Simulation summary

1. SrAuInGa2 (space group No. 44): r2SCAN optical reflectivity R at 450 nm 54 %, optical reflectivity R at 550 nm 59 %, optical reflectivity R at 633 nm 60 %, optical reflectivity R at 650 nm 60 %
2. Ag3TiS4 (space group P-43m): r2SCAN+rVV10 optical reflectivity R at 450 nm 24 %, optical reflectivity R at 550 nm 15 %, optical reflectivity R at 633 nm 13 %, optical reflectivity R at 650 nm 13 %